| crystal | system | theory | remark | Zr 3d5/2 binding energy (referenced to the vacuum level of the adsorbate-free surface, calibrated to one measured line) [eV] |
|---|---|---|---|---|
| clean m-ZrO2(-111) | surface Zr atom (bonded to 6 O, and to N of the adsorbate; 1.3 Å below the adsorbate-free surface's top heavy atom) beside intact adsorbed NMe3, areal coverage of 0.75 per square nanometer | HSE06 ΔSCF on r2SCAN+rVV10 geometries | its lab check passed, but had no case like this; its calibration, in a metal, may not carry over; less sure for a transition metal in a compound | 186.77 |